Computed values

TASK predicts that trititanium tetranitride (space group C2/m, No. 12) has a hole mass (harmonic mean over directions) of 0.566 m_e.